With rev-vdW-DF2//PBE0-D3(BJ), we obtain for the gas-phase reaction cyclo[C(CH(CH3)2)CH2CH2C(CH3)CHCH] → cyclo[C(C(CH3)2)CH2CHC(CH3)CHCH] + H2 (remark: the same calculation in ωB97M-V missed its lab check on main-group barriers) an activation enthalpy at 298 K (one step) of 382.2 kJ/mol.
With transition-state theory on r2SCAN+rVV10, we obtain for (dimethylamino)trimethylsilane adsorbed on amorphous HfO2 with 6.7 F per nm² (1.19 nm² cell, gas at 10 Pa) (remark: not checked against measurements; one patch of a glass that a learned potential made; the slab has a lower form) a log10 of the equilibrium fractional coverage by the intact molecule, ignoring reactions (250 °C) of -1.4.
Calculations on the etch step *RuO + *O → RuO2(g) (the Ru is an adatom, and takes O from the terrace) on Ru(0001) with 1.0 O per nm² on its terrace (1.01 nm² cell) with transition-state theory on RPBE//r2SCAN+rVV10 (remark: not checked against measurements; a higher saddle may lie on the way; a structure isn't fully relaxed; its electronic state is in doubt; the products lie above the transition state; the saddle may be that of another motion) yield a log10 of the rate constant of crossing the barrier in s⁻¹ (25 °C) of 5.5, a log10 of the rate constant of crossing the barrier in s⁻¹ (250 °C) of 9.1 and a log10 of the rate constant of crossing the barrier in s⁻¹ (600 °C) of 11.0.
Calculations on an O atom (bonded to 2 In, 1 Ga and 1 Zn; 3.79 Å from the defect) at an O vacancy holding one H (charge +1; as H on metal; the missing O was bonded to 1 In, 1 Ga and 1 Zn; nearest metals Zn at 1.7 Å, Ga at 2.0 Å, In at 2.6 Å, Ga at 3.1 Å and Ga at 3.2 Å) in non-crystalline In–Ga–Zn oxide with [In]:[Ga]:[Zn] = 1:3:2 with HSE06 on r2SCAN geometries (remark: such values missed their lab check; a learned potential made the glass; the sign means little, as η is near 1) yield a quadrupole coupling C_Q of ¹⁷O of 3.09 MHz.